Calculated properties

With r2SCAN+rVV10, we obtain for the etch step *WBr + *Br → WBr2(g) (the W is an adatom, and takes Br from the terrace) on W(110) with 3.5 Br per nm² on its terrace (1.13 nm² cell) (remark: not checked against measurements; a higher saddle may lie on the way) an activation barrier of 0.50 eV and a reverse barrier (from the adsorbed products) of 0.57 eV.
With r2SCAN+rVV10, we obtain for the etch step (*O)3Si(OH) + HF(g) + NH3(g) → (*O)2SiF(OH) + *OH + NH3(g) (HF breaking the Si-O back bond, with NH3 as the proton's relay) on α-quartz SiO2(10-10) with 7.6 vicinal silanols per nm² (1.31 nm² slab model) (remark: this method missed its lab check on barriers) an activation barrier (from the adsorbed state) of 1.34 eV, a transition-state energy (relative to the separated reactants) of -0.06 eV and a reverse barrier (from the adsorbed products) of 0.20 eV.
With r2SCAN+rVV10, we obtain for the etch step (*Ge)2(*GeH)GeH + CF2(g) → (*Ge)2GeH-CF2-*GeH (CF2 inserting into the Ge-Ge dimer bond) on Ge(100)-(2×1), with one H on each dimer atom (1.28 nm² cell) (remark: this method missed its lab check on barriers) an activation barrier (from the adsorbed state) of 0.58 eV, a transition-state energy (relative to the separated reactants) of 0.38 eV, a reverse barrier of 2.53 eV and an overall barrier (largest rise from any state to a later one) of 0.58 eV.
With RPBE//r2SCAN+rVV10, we obtain for the reaction AsH3(g) → AsH2* + H* (dissociative adsorption) at neighbouring atoms of two dimers in one row (bare Si and bare Si) on bare silicon (001) wafer surface, 2×1 reconstructed (lateral cell area of 2.36 nm²) (remark: r2SCAN+rVV10 missed its lab check on barriers; a state with two lone dangling bonds may have a lower, spin-polarized form) an activation barrier (from the adsorbed state) of 0.27 eV, a transition-state energy (relative to the separated reactants) of -0.16 eV and a reverse barrier of 1.41 eV.
With rev-vdW-DF2//r2SCAN+rVV10, we obtain for the reaction C3H8(g) → CH(CH3)2* + H* (dissociative adsorption) at two neighbouring top atoms (bare Si and bare Si) on otherwise H-saturated 4H-SiC(0001) (lateral cell area of 0.98 nm²) (remark: r2SCAN+rVV10 missed its lab check on barriers; a higher saddle may lie on the way; a spin crossing wasn't calculated) an activation barrier (from the adsorbed state) of 0.63 eV, a reverse barrier of 2.75 eV and an overall barrier (largest rise from any state to a later one) of 0.63 eV.
With optB88-vdW//r2SCAN+rVV10, we obtain for the reaction C2H5S* + H* → EtSH at a full inhibitor layer of ethanethiol (bound by EtSH + OH* → C2H5S* + H2O; 4.5 per nm²) on amorphous Al2O3 with 7.2 OH per nm² (1.11 nm² cell) (remark: r2SCAN+rVV10 missed its lab check on layers' densities and losses; an unconfirmed saddle; one patch of a glass that a learned potential made; the slab has a lower form) an activation barrier of 0.84 eV.
Calculations on the ligand transfer F* + SiCl2(CH3)2 → Cl* + SiFCl(CH3)2, which hands Cl to a top In atom (originally bonded to 3 O and 3 F) on fluorinated bixbyite In2O3(111), with 3.4 F per nm² (1.78 nm² cell) with rev-vdW-DF2//r2SCAN+rVV10 (remark: r2SCAN+rVV10 missed its lab check on barriers) yield an activation barrier (from the adsorbed state) of 0.84 eV, a transition-state energy (relative to the separated reactants) of 0.48 eV, a reverse barrier (from the adsorbed products) of 1.60 eV and an overall barrier (largest rise from any state to a later one, desorption included) of 0.84 eV.
With RPBE//r2SCAN+rVV10, we obtain for the reaction Mo(MeCp)(CO)2(NO) → Mo(MeCp)(CO)2* + NO* (Mo(MeCp)(CO)2(NO) = dicarbonyl(methylcyclopentadienyl)(nitrosyl)molybdenum) on clean C54-TiSi2(001) surface (slab cell with a surface area of 1.57 nm²) (remark: r2SCAN+rVV10 missed its lab check on barriers; from a constrained structure, not a true saddle; the adsorbed molecule has a nearly broken bond; the slab has a lower form) an activation barrier (from the adsorbed state) of 0.01 eV.
With r2SCAN+rVV10, we obtain for the reaction Ta-O + HF → Ta-F + H-O of one molecule with one Ta-O bond in Ta2O5 with an amorphous structure (at the bond site of the lowest-energy saddle point identified) (remark: barely checked against measurements; a learned potential made the glass; probably about 0.2 eV too low, to judge by coupled cluster on molecules; the search is unsure in glasses with a metal; the molecule may have easier ways to react; the attacked bond doesn't fully break; includes the molecule's move from another atom, where it may react more easily) an activation barrier (from the molecule's lowest state beside the bond) of 0.02 eV.
Calculations on the ligand transfer O* + Hacac → O-H* + acac*, which hands acac to a top Zn atom (originally bonded to 3 O) on bare wz-ZnO(10-10) (A = 1.34 nm² per surface cell) with r2SCAN+rVV10 (remark: not checked against measurements; no saddle was found; the barrier from the intact adsorbed state is unknown) yield an activation barrier (from the start of the path) of 0.00 eV.
With rev-vdW-DF2//r2SCAN+rVV10, we obtain for the reaction SiH2Cl2(g) → SiHCl2* + H* (dissociative adsorption) at the two atoms of one dimer (bare Ge and bare Ge) on clean Si0.75Ge0.25(001)-2×1, strained to the lattice of Si (−1.0%) (2.36 nm² cell) (remark: r2SCAN+rVV10 missed its lab check on barriers; one random arrangement of the alloy) an activation barrier (from the adsorbed state) of 0.67 eV, a transition-state energy (relative to the separated reactants) of 0.23 eV, a reverse barrier of 1.72 eV and an overall barrier (largest rise from any state to a later one) of 0.67 eV.
Calculations on the reaction N-H* + Ru(tmm)(CO)3 → N-Ru(CO)3(tmm·H)* (Ru(tmm)(CO)3 = tricarbonyl(trimethylenemethane)ruthenium) on a-Si3N4 slab terminated by NH2 (4.3 nm⁻²) and NH (4.3 nm⁻²) (slab cell with a surface area of 1.16 nm²) with rev-vdW-DF2//r2SCAN+rVV10 (remark: r2SCAN+rVV10 missed its lab check on barriers; its edge-sharing tetrahedra may be unusually reactive; one patch of a glass that a learned potential made; the adsorbed and transition states count from slightly different forms of the surface; the reference surface relaxed to a lower form; the saddle may be that of another motion; the slab has a lower form) yield an activation barrier (from the adsorbed state) of 0.97 eV.